When MnCo$_3$Pt$_2$Pd$_2$ (space group Pmmm) is calculated with PBEsol, the formation energy from the elements is -0.02 eV/atom.
We ran SCAN on NaSr$_2$O$_6$I (space group Fm$\bar{3}$m) and found that its conduction-band effective mass is 0.50 m0.
We ran PBEsol on Mg6S3Se2Te (space group Cm) and found that its mean bond length between the Mg site and its 4 nearest neighbours is 2.546 Å.
When Ga$_3$P$_2$As (space group Imm2) (on the lattice of In3P2As) is calculated with r2SCAN, the incompressibility is 21 GPa.